First-principles data

compound	space group	case	theory	remark	result
B3Se	P-3m1	(0001) surface	r2SCAN+rVV10	-	ionization potential 5.92 eV
Ta2VO7	No. 9	-	r2SCAN+U+rVV10	the magnetic order is undecided	total magnetic moment per atom 0.10 Bohr magnetons per atom